Simulation summary

| compound | symmetry | method | result |
|---|---|---|---|
| LiTi$_2$Al$_5$ | P4/mmm, no. 123 | DFT (r2SCAN) | magnetic moment 0.00 μB per atom |
| Sn$_2$TeI$_2$ | R$\bar{3}$m, no. 166 | DFT (r2SCAN) | electronic permittivity by r2SCAN 11.49 |